Calculated properties

Compound  Space group  Case  Functional  Remark  Result
a single In adatom on bare Si(100), with buckled dimers (p(2×2))  -  -  transition-state theory on HSE06//r2SCAN+rVV10 with r2SCAN+rVV10's prefactor  the same calculation in r2SCAN+rVV10 missed its lab check on barriers; may depend on the cell and k-mesh  rate per path of hopping in the easiest direction (25 °C) 2.2e+07 s⁻¹; rate per path of hopping in the easiest direction (100 °C) 2.4e+08 s⁻¹; rate per path of hopping in the easiest direction (250 °C) 3.7e+09 s⁻¹; rate per path of hopping in the easiest direction (400 °C) 1.7e+10 s⁻¹
amorphous In-Ga-Zn oxide (In:Ga:Zn = 1:4:1)  -  Ga atom (bonded to 4 O; 2.73 Å from the defect) at an O vacancy holding one H (charge -1; as H on metal; the missing O was bonded to 3 Ga; nearest metals Ga at 1.6 Å, Ga at 1.7 Å, Ga at 2.1 Å, Ga at 3.4 Å and Ga at 3.5 Å)  DFT (r2SCAN)  such values missed their lab check; a learned potential made the glass; metals trap two of the electrons, and in HSE06 such forms are almost never as stable as charge +1  quadrupole coupling C_Q of ⁷¹Ga 15.1 MHz; field-gradient asymmetry η 0.66
an O vacancy near the interface of amorphous La2O3 on amorphous SiO2  -  4.0 Å into the amorphous La2O3 from interface 2, at a site bonded to 4 La  hybrid DFT (HSE06)  one site in one model; the glass itself may hold the carrier; not converged with the cell's size; this method missed its lab check  transition level above valence band of amorphous La2O3 (-1/-2) 4.48 eV; transition level below conduction band of amorphous La2O3 (-1/-2) 0.24 eV; transition level above valence band of amorphous SiO2 (-1/-2) 6.58 eV; transition level below conduction band of amorphous SiO2 (-1/-2) 0.90 eV
NH$_{2}$NH adsorbed on the Mo(321) surface precovered with 3.0 × 10^14 (CH$_{3}$)$_{3}$CN/cm²  -  slab cell with a surface area of 1.67 nm²  rev-vdW-DF2  this method missed its lab check on clean surfaces; the layer rearranges into a lower form than its reference; the search may have missed a lower arrangement of the layer  formation energy (against NH3(g) and H2(g)) -0.01 eV
MoSi$_{2}$  I4/mmm  H interstitial migration, without tunneling correction, fastest direction, parallel to the (001) plane  r2SCAN + harmonic transition-state theory  not checked against measurements  log10 of the diffusivity in m²/s (100 °C) -11.2; log10 of the diffusivity in m²/s (400 °C) -8.9; log10 of the diffusivity in m²/s (800 °C) -7.8; activation energy of diffusion (Arrhenius slope at 400 °C) 0.38 eV; log10 of the diffusion prefactor D0 in m²/s (400 °C) -6.0
NTi$_{2}$  P4$_{2}$/mnm  B interstitial migration, ∥ [001] (fastest axis), P_B$_{2}$H$_{6}$ = P_H$_{2}$ = 1 bar, dilute behavior assumed, formation of compound phases excluded  PBEsol + harmonic transition-state theory on rescaled r2SCAN geometries and vibrations  not checked against measurements; one saddle of the network is mostly a move of host atoms, with an assumed prefactor; beyond the dilute limit, so only a formal value  log10 of the permeability in atoms/(m s) (100 °C) 14.2; log10 of the permeability in atoms/(m s) (400 °C) 20.0; log10 of the permeability in atoms/(m s) (800 °C) 22.8
monoclinic HfO2  P21/c  C on O's site next to La on Hf's site, on the O site with 3 Hf neighbours at a mean 2.08 Å, net spin 0 μB at charge +3 and 1 μB at charge +2  hybrid DFT (HSE06)  it has rearranged away from the named sites; such barriers missed their lab check, and real ones can be far lower  Marcus capture barrier (electron capture at charge +3) 0.28 eV
rutile SnO2  P42/mnm  Mo on Sn's site, charge +1, spin 1/2, about D2h symmetry, nucleus: Sn with 6 O at 2.06 to 2.11 Å, 3.73 Å from the atom with the most spin, mean of 4 alike  hybrid DFT (HSE06)  -  net spin on the atom (in its Voronoi cell) 0.004 electrons; net s spin on the atom (in its PAW sphere) 0.003 electrons; net p spin on the atom (in its PAW sphere) 0.002 electrons; net d spin on the atom (in its PAW sphere) 0.001 electrons
hydroxylated β-Ga$_{2}$O$_{3}$(010) at a terminal OH coverage of 5.8 nm⁻² and a bridging OH coverage of 5.8 nm⁻²  -  Cl atom (in AlCl2; bonded to Al, and to Ga of the surface; accepting an H bond from O) of the adsorbed product of the step O-H* + AlCl3 → O-AlCl2* + HCl, coverage 0.73 × 10¹⁴ cm⁻²  HSE06 ΔSCF on r2SCAN+rVV10 geometries  not checked against measurements; the product may have lower forms  core-level Cl 2p3/2 binding-energy shift (relative to Cl bonded to Al in gaseous AlCl3) -2.42 eV
one Cd atom on free-standing monolayer 1T-ZrS2 with one S vacancy in the upper face  -  -  r2SCAN+rVV10  this method missed its lab check  binding energy (at its deepest site, against the free atom, positive if bound) 1.17 eV; energy relative to the free atom (at the transition state for passing through) 1.99 eV; energy relative to bulk Cd (at its deepest site) 0.15 eV; energy relative to bulk Cd (at the transition state for passing through) 3.32 eV; energy relative to an adatom on the pristine sheet (at its deepest site) -0.87 eV; energy relative to an adatom on the pristine sheet (at the transition state for passing through) 2.29 eV
Ni at the (21$\bar{3}$1) twin boundary in hcp Ru  -  area per solute atom of 0.93 nm²  DFT (r2SCAN)  this method missed its lab check  segregation energy from a substitutional site in bulk Ru (negative if bound) (most stable site) -0.58 eV
Si–Ge oxidation by H$_{2}$SO$_{5}$(aq) in SiGe modeled as the SiH$_{3}$-GeH$_{3}$ cluster  -  3 additional explicit water molecules, 1 M preassociated etchant, single-step oxidation  ωB97M-V/SMD//B3LYP-D4  this method missed its lab check; ωB97M-V's barriers for Ge and SiGe are far above those from measured etch rates  gas-phase electronic part of the Gibbs energy barrier at 25 °C 192.9 kJ/mol; continuum solvation part of the Gibbs energy barrier at 25 °C -102.9 kJ/mol; zero-point part of the Gibbs energy barrier at 25 °C -4.6 kJ/mol; thermal enthalpy part of the Gibbs energy barrier at 25 °C 0.5 kJ/mol; entropic (-TΔS) part of the Gibbs energy barrier at 25 °C 47.8 kJ/mol
rhombohedral AlLaO3  R-3c, rhombohedral  Bi substitutional on Al, minimum-energy configuration at every charge state  DD-r2SCAN  not checked against measurements  transition level above valence band (+2/0) 3.60 eV
HfO$_{2}$ (polar orthorhombic Pca2₁) doped with Y on 6.25% of the cation sublattice and charge-balanced by vacancies on 1.56% of O sites  -  coherent with the (111) plane of the polar phase at +1% biaxial strain, in its own most stable orientation, one SQS supercell (Hf$_{30}$Y$_{2}$O$_{63}$)  r2SCAN+rVV10  -  mean Bader charge of Y 2.24 e; mean Bader charge of Hf 2.73 e; mean Bader charge of O -1.37 e
hexagonal La$_{2}$O$_{3}$  -  Zr$_{La}$ defect, charge 0, spin 1/2, about Cs symmetry, nucleus: Zr with 5 O at 2.06 to 2.17 Å, part of the defect and with the most spin  r2SCAN on HSE06 geometries  this charge is never the stable one  net spin on the atom (in its Voronoi cell) 0.294 electrons
LaF$_{3}$(0001) surface  -  ligand transfer F* + SiF2Cl2 → Cl* + SiF3Cl, which hands Cl to a top La atom (originally bonded to 9 F), 1.33 nm² slab cell  rev-vdW-DF2//r2SCAN+rVV10  r2SCAN+rVV10 missed its lab check on barriers; a higher saddle may lie on the way; a more strongly bound state lies off this path; other bonds change too  overall barrier (largest rise from any state to a later one, desorption included) 0.40 eV